Within HSE06, a Lu substitutional on Y (LuY) (site 2 of 4) in orthorhombic Sn8CuY4 [Pmm2] (1 in 8) is found to have an energy of substitution of 0.41 eV.